DFT results

Formula  Case  Functional  ∠Br–C–H [deg]  ∠Cl–C–F [deg]  ∠Cl–C–H [deg]  ∠F–C–H [deg]
gaseous CHFClBr⁺  doublet, cation of: bromochlorofluoromethane  ωB97X-D3(BJ)  110  114  113  114